Computed values

cubic tantalum (Ta) [#229], Cd solute / PBEsol on r²SCAN geometries (remark: the same calculation in r2SCAN missed its lab check on differences between solutes) / activation energy for vacancy-mediated diffusion at equilibrium, referenced to the most stable site 3.91 eV